First-principles data

Task: estimate the r²SCAN+rVV10 result for SrPd2Al (Pmmn).
Answer: computed VBM–CBM gap 0.0 eV

Q: What does MS1 give for Mo2Se6Ti (P3m1)?
A: The density of states N(E) averaged over approximately EF ± 0.4 eV is 0.169 states/eV per atom.

Q: What does DFT (r2SCAN) give for a neutral missing Hf atom (12-fold site) in Cu6Ga5Hf3 (C2/m) (28-atom cell)?
A: The mean radial displacement of the defect's first coordination shell (positive outward) is -0.012 Å and the maximum host-atom displacement is 0.063 Å.

Task: estimate the DFT (PBEsol) result for CoNiSi(001) (Pnma) (10.5 Å film).
Answer: workfunction 4.7 eV

Task: estimate the HISS result for Pt8V (I4/mmm).
Answer: density of states N(E) averaged over approximately EF ± 0.4 eV 0.727 states/eV per atom

Q: What does MVS give for AsCuZn(0001) (P-3m1) (14.4 Å film)?
A: The workfunction is 5.4 eV.

Q: What does DFT (PBEsol) give for YbAgIn2 (Cmcm)?
A: The computed VBM–CBM gap is 0.0 eV.

Q: What does GAM give for a Br-on-Se substitution (next to 3 Ta) in a sheet of CSe2TaV (25% Br)?
A: The density of states N(E) averaged over approximately EF ± 0.4 eV is 0.387 states/eV per atom.